SiHI₂–H bond-breaking step SiH₂I₂* → SiHI₂* + H* on Ni-terminated δ-Ni₂Si(100) (b < a < c) with 5.7 Cl nm⁻² preadsorbed, 1.05 nm² surface supercell
functional: harmonic transition-state theory on r2SCAN+rVV10//rev-vdW-DF2
remark: the same calculation in rev-vdW-DF2 missed its lab check on clean surfaces' barriers; an adsorbed state may be short-lived; it may split as it lands
log10 of the forward rate constant in s⁻¹ (200 °C): 12.9
log10 of the forward rate constant in s⁻¹ (300 °C): 12.9
log10 of the forward rate constant in s⁻¹ (400 °C): 12.9

amorphous In-Ga-Zn oxide (In:Ga:Zn = 1:1:4), Zn atom (bonded to 4 O at 1.90 to 2.09 Å), defect-free, quenched sample 5
functional: r2SCAN with semicore states
remark: such values missed their lab check; a learned potential made the glass
quadrupole coupling C_Q of ⁶⁷Zn: 43.2 MHz